Calculated properties

Within r²SCAN, the neutral Sn vacancy in ilmenite-type O3SnZn (tin chemical potential at its upper limit) is found to have an E_f of 9.75 eV.